Calculated properties

With transition-state theory on r²SCAN+rVV10, we obtain for the reaction Mo(CO)6 → Mo(CO)5* + CO* at a full inhibitor layer of butyltrihydroxysilane (bound by Si(nBu)(OH)3 → SiC4H11O3* + ½ H2; 5.4 per nm²) on bare W(110) surface (in-plane cell area 1.48 nm², pressure of the gas 10 Pa) (remark: not checked against measurements; a structure isn't fully relaxed; from a constrained structure, not a true saddle; the final products' energy is unknown; the inhibitors move aside, over an unknown barrier; with estimated vibrations) a log10 of the net rate per site in s⁻¹, ignoring competing reactions (150 °C) of -93.1, a log10 of the net rate per site in s⁻¹, ignoring competing reactions (250 °C) of -75.8 and a log10 of the net rate per site in s⁻¹, ignoring competing reactions (350 °C) of -64.0.